First-principles data

otherwise clean germanium (001)-(2×1) surface, reaction SnH2* → SnH* + H* (decomposition of an adsorbed fragment; the group's H moves to a surface Ge atom that is bonded to its site) bridging neighbouring atoms of two dimers in one row (Ge and Ge), 2.56 nm² surface cell by r2SCAN+rVV10 (remark: a state with two lone dangling bonds may have a lower, spin-polarized form; the surface rearranged as it relaxed) -> H-Ge bond length of the newly formed bond in the product 1.54 Å
GaP (F-43m) at a substitutional Be doping level of 3.9×10²⁰ cm⁻³ (Ga-site dopant fraction x = 1.56%), periodically doped with neutral impurities, r2SCAN cell parameters from before doping, excluding SOC by LAK on r2SCAN geometries (remark: the same calculation in HSE06 missed its lab check) -> hole optical mass 0.479 m_e, Drude plasma frequency 1.05 eV
gallium zinc oxide (amorphous, 1 Ga per 1 Zn), O atom (bonded to 1 Ga and 3 Zn; 2.63 Å from the defect) at an O vacancy holding one H (charge +1; as H on metal; the missing O was bonded to 1 Ga and 3 Zn; nearest metals Zn at 1.9 Å, Zn at 1.9 Å, Ga at 2.0 Å, Zn at 2.4 Å and Zn at 3.7 Å) by r2SCAN meta-GGA (remark: not checked against measurements; a learned potential made the glass; without the cell's charged background, about 0.2 eV higher per unit of positive charge; with the core hole its sign may differ) -> ΔE_B(O 1s, initial state) with respect to the pristine-film O average 0.66 eV, change in the atom's initial-state O 1s binding energy on introducing the defect 0.57 eV
Ca,Nb-codoped polar orthorhombic HfO₂ (Pca2₁) with 3.12% Ca and 6.25% Nb on the cation sites, cell relaxed to zero stress, single Hf₂₉Nb₂CaO₆₄ SQS, all units switched together via the tetragonal structure by HSE06 on r2SCAN+rVV10 geometries -> calculated band gap E_g (at the transition state) 4.84 eV
Σ3 (111)[1-10] symmetric tilt grain boundary in fluorite NiSi2, pulled perpendicular to the grain boundary at fixed cross-section and 0 K, 30-site bicrystal cell, 3.8 Å across at minimum, grains 16 Å thick, energy cutoff of 450 eV by r2SCAN meta-GGA -> average transverse stress at the maximum normal stress, tensile positive 7.3 GPa, boundary shear stress at the highest normal stress 0.0 GPa
indium gallium oxide (amorphous, 1 In per 2 Ga), O vacancy holding one H (charge 0; as H on metal; the missing O was bonded to 4 Ga; nearest metals Ga at 1.7 Å, Ga at 2.0 Å, Ga at 2.1 Å, Ga at 2.1 Å and Ga at 3.3 Å) by LAK on r2SCAN geometries (remark: not checked against measurements; a learned potential made the glass; this form is never the stable one in HSE06) -> root-mean-square width of the entire electron spin resonance spectrum arising from indium, gallium and hydrogen hyperfine interactions 72.2 mT, second-moment width √M_2 of the full In, Ga and H ESR hyperfine envelope omitting the nucleus with the largest share of M_2 34.8 mT, participation ratio P of the spin distribution (~180-atom cell, whole cell = 1) 0.041
Σ59 (553)[1-10] symmetric tilt grain boundary in fcc Cu, pulled along its normal at 0 K with the lateral lattice held, 50-site bicrystal 2.5 Å across at its narrowest with boundaries 12 Å apart, 450 eV cutoff, strain counted from the clean bicrystal's length by r2SCAN meta-GGA (remark: not fully relaxed) -> largest inscribed sphere radius at 15% strain, with atoms treated as points 3.2 Å, maximum lateral displacement between neighbouring atoms at 15% strain 2.0 Å
surface reaction CH₃(ads) + O(ads) → CH₂(ads) + OH(ads) on Ir(100) by harmonic transition-state theory on rev-vdW-DF2 (remark: this method missed its lab check on barriers) -> common logarithm of the rate constant of the back reaction in s⁻¹ per site, at 300 °C and unit coverages 3.8